Simulation summary

Crystal; Symmetry; Theory; Remark; Photon energy at which the absorption coefficient reaches 1 μm⁻¹ [eV]
trigonal In2GaSiS3; P-3m1; r2SCAN with independent particles and HSE06's gap, where absorption reaches 1 per μm; -; 1.57
triclinic Pb4La2O7; P-1; r2SCAN with independent particles and HSE06's gap, where absorption reaches 1 per μm; by direct transitions alone, 0.26 eV above the indirect gap; 2.66